Computed values

r2SCAN meta-GGA gives Ni at the Σ3 (111)[1-10] symmetric tilt grain boundary (coherent twin) in fcc Rh (substituting for Rh, 3.2 solute atoms per nm²) (remark: the functionals differ on the solute's moment) a magnetic moment of the Ni solute of 0.92 μB.